Simulation summary

r2SCAN run on Ga3Al2P2Sb3 in I-4m2 finished: atomic volume = 25.3 Å³/atom
PET-OMat-S (machine-learned potential) run on CaTiIrAl in F4̄3m finished: atomic volume = 17.0 Å³/atom